Computed values

Calculations on CdHg2S4Zn (#8) with DFT-PBE (remark: without LO-TO splitting) yield a highest phonon wavenumber at q = 0 (without LO–TO splitting) of 294 cm-1.